{"compound": "NbCl2Br2", "space_group": "Cm", "system": "at 3 GPa", "method": "HSE06@PBE", "calculated direct gap Eg,dir [eV]": 1.730}